rock salt ZnSe; TM; density of states within about 0.2 eV of the Fermi level: 0.302 states/eV per atom; mean Fermi velocity: 4.444 10⁵ m/s
Ca₂OsO₆ [P3̄]; PBEsol (remark: doubtful: two programs disagree under PBEsol); mean electronic relative permittivity: 8.425; long-wavelength refractive index (mean over directions): 2.903